LDA gives the (010) surface of ZrNbNiP (space group P21/m) (7.1 Å film) (remark: doubtful: it includes the strain energy of another functional's geometry) an E_surf of 2.60 J/m². r2SCAN+rVV10 predicts that Al incorporated on the Ni sublattice in rhombohedral perovskite LaNiO3 (1/8 substitution) has a spin polarization around the Fermi energy of 93.48 %, a net spin magnetisation per cell of 7 Bohr magnetons and a highest spin magnetic moment among all atomic sites of 1.198 Bohr magnetons.